Calculated properties

DFT-r2SCAN predicts that Nb3MoRu2 (Cmmm) (under biaxial strain of +0.75% in the (001) plane) (remark: without LO-TO splitting) has a highest optical phonon frequency at Γ of 244 cm^-1.

SevenNet-0 (machine-learned potential) predicts that Sr2RuBO6 (Fm-3m) (remark: not the ground state; without LO-TO splitting) has a highest optical phonon frequency at Γ of 799 cm^-1.

PET-OMAD-S (machine-learned potential) predicts that Pb3CdSn2Te6 (Amm2) (remark: without LO-TO splitting) has a highest optical phonon frequency at Γ of 113 cm^-1.

DFT-PBEsol predicts that YZn2Al2 (I4/mmm) (remark: without LO-TO splitting) has a highest optical phonon frequency at Γ of 305 cm^-1.

DFT-PBEsol predicts that YZnAsO (R-3m) (remark: without LO-TO splitting) has a highest optical phonon frequency at Γ of 455 cm^-1.

DFT-HSE06 predicts that NbVFe (Imma) (remark: without LO-TO splitting) has a highest optical phonon frequency at Γ of 418 cm^-1.

DFT-PBEsol gives Na2ThP2 (P-3m1) (remark: without LO-TO splitting) a highest optical phonon frequency at Γ of 260 cm^-1.

PET-MAD-S 1.6 (machine-learned potential) predicts that Nb3V2Cr (Cmmm) (under biaxial strain of +2.4% in the (001) plane) (remark: without LO-TO splitting) has a highest optical phonon frequency at Γ of 241 cm^-1.